First-principles data

With HSE06 ΔSCF on r2SCAN geometries, we obtain for an In atom (with a share of the trapped electrons; neighbours O at 2.14, 2.20, 2.30 and 2.36 Å; nearest metal In at 2.93 Å; 2.85 Å from the defect) at interstitial H (charge -1; as a hydroxyl; nearest metals Ga at 2.5 Å, In at 2.7 Å, In at 2.9 Å, In at 2.9 Å and Zn at 3.0 Å) in amorphous InGaZnO4 (remark: not checked against measurements; a learned potential made the glass; it may ionize in a larger cell; metals trap two of the electrons, and in HSE06 such forms are almost never as stable as charge +1; includes a lasting rearrangement of the glass; without the cell's charged background, about 0.2 eV higher per unit of positive charge) a ΔBE(In 3d) relative to the In mean in the defect-free film of -0.86 eV.